Calculated properties

Q: What does ωB97M(2)//PBE0-D3(BJ) give for the gas-phase reaction SiH2(NMe2)2 + H2O → SiH2(NMe2)(OH) + HNMe2 (remark: not checked against measurements; the barrier from the reactants' complex may be much higher)?
A: The ΔH^‡ at 298 K for one step, referenced to isolated reactants is 63.5 kJ mol⁻¹.

Task: estimate the ωB97M-V//PBE0-D3(BJ) result for the gas-phase reaction Nb(N(CH3)2)5 → Nb(CH3NCH2)(N(CH3)2)3 + HN(CH3)2 (remark: this method missed its lab check on main-group barriers).
Answer: enthalpy of activation at 298 K for a single step 131.3 kJ mol⁻¹

Q: What does r2SCAN-D4//ωB97X-D3(BJ) give for the gas-phase reaction CoCp(CO) + Si(OH)(OSiH3)3 → CoH(OSi(OSiH3)3)Cp(CO) (second reactant: a molecular model of a lone silanol; surface modeled: silica) (remark: not checked against measurements)?
A: The Δ‡H at 298 K (singlet PES, referenced to separated reactants) is 27.2 kJ mol⁻¹.

Task: estimate the r2SCAN-D4//PBE0-D3(BJ) result for the gas-phase reaction AlH2(NiPr2) → AlH2(NHiPr) + propene (remark: not checked against measurements).
Answer: ΔH‡ (298 K), one step 277.9 kJ mol⁻¹

Task: estimate the CCSD(T)//PBE0-D3(BJ) result for the gas-phase reaction SiCl3(NHiPr) → SiCl3(NH2) + propene (remark: not checked against measurements).
Answer: ΔH‡ (298 K), one step 300.2 kJ mol⁻¹

Task: estimate the CCSD(T)//PBE0-D3(BJ) result for the gas-phase reaction ZnMe(nBu) → ZnHMe + C4H8 (C4H8: 1-butene) (remark: not checked against measurements).
Answer: ΔH‡ (298 K), one step 177.6 kJ mol⁻¹

Task: estimate the ωB97M-V//ωB97X-D3(BJ) result for the abstraction AlF3(g) + CH3(g) → AlF2(g) + CH3F(g) (remark: this method missed its lab check on activation energies).
Answer: activation enthalpy at 298 K relative to the separated reactants on the doublet surface 191.6 kJ mol⁻¹

Task: estimate the CCSD(T)//ωB97X-D3(BJ) result for the protolytic elimination of CH4 from Pt(CH3)2(CO)2 + HCl to form Pt(CH3)Cl(CO)2 in the gas phase (remark: the same calculation in ωB97M-V missed its lab check on activation energies; its basis overbinds saddles with such heavy atoms, so the barrier is probably too low).
Answer: Δ‡H at 298 K (singlet PES, referenced to separated reactants) 88.9 kJ mol⁻¹

Task: estimate the ωB97M-V//ωB97X-D3(BJ) result for the vapor-phase conversion of SiHCl3 and SiH2Cl2 into SiCl4 and SiH3Cl by exchange of ligands (remark: not checked against measurements).
Answer: Δ‡H at 298 K (singlet PES, referenced to separated reactants) 186.5 kJ mol⁻¹

Task: estimate the ωB97M(2)//PBE0-D3(BJ) result for the gas-phase reaction Sn(hmds)2 + H2O → Sn(hmds)(OH) + SiMe3(NHSiMe3) (hmds: bis(trimethylsilyl)amido) (remark: not checked against measurements; the reactants first form a complex; the barrier from the reactants' complex may be much higher).
Answer: ΔH^‡ at 298 K for one step, referenced to isolated reactants -13.5 kJ mol⁻¹

Task: estimate the PBE0-D3(BJ) result for the gas-phase reaction VCl4 + NH3 → VCl3(NH2) + HCl (remark: not checked against measurements; the barrier from the reactants' complex may be much higher).
Answer: ΔH^‡ at 298 K for one step, referenced to isolated reactants 57.6 kJ mol⁻¹ and ΔS‡ (298 K, 1 bar), one step, relative to separated reactants -137 J/(mol K)

Q: What does r2SCAN-D4//PBE0-D3(BJ) give for the gas-phase reaction Zn(NEtMe)2 + H2O → Zn(NEtMe)(OH) + HNEtMe (remark: not checked against measurements; the saddle lies below the separated products; the reactants first form a complex; the barrier from the reactants' complex may be much higher)?
A: The ΔH^‡ at 298 K for one step, referenced to isolated reactants is -37.9 kJ mol⁻¹.